DFT results

Formula; Symmetry; Method; Electron band mass [m₀]
sodium octafluorotantalate (Na₃TaF₈); C2/c; r2SCAN; 16.00
BaSeS; Cccm; r2SCAN+rVV10; 0.40
Np₂ZrS₆; C2/m; r2SCAN+rVV10; 19.00
GdY₂SbO₇; Cmcm; r2SCAN; 0.62
SrZnS₂; Pnma; r2SCAN; 0.55
double perovskite Pb₂MgTeO₆; Fm3̄m; r2SCAN; 0.50
Nd₂(HPO₃)₃·H₂O; P2₁/c; r2SCAN; 8.40
ordered Mg₀.₂Cd₀.₈Se; R3m; r2SCAN+rVV10; 0.13